Calculated properties

compound & method & remark & activation energy E_a (reference: reactants adsorbed separately) [eV] \\
\hline
CHC(O)CC(O)O + O → CC(O)CC(O)O + OH reaction with all species adsorbed on Ir(100) & optB88-vdW//rev-vdW-DF2 & the same calculation in rev-vdW-DF2 missed its lab check; a lower minimum lies just before the saddle & 0.76 \\
CH2CHCH(CH2)O + O → CH2CCH(CH2)O + OH reaction with all species adsorbed on Rh(100) & optB88-vdW//rev-vdW-DF2 & the same calculation in rev-vdW-DF2 missed its lab check & 1.30 \\
the reaction Mo(CH2CHCH2)Cp(CO)2* + O* → Mo(CH2CCH2)Cp(CO)2* + OH* on Mo(111) & rev-vdW-DF2 & this method missed its lab check & 1.49 \\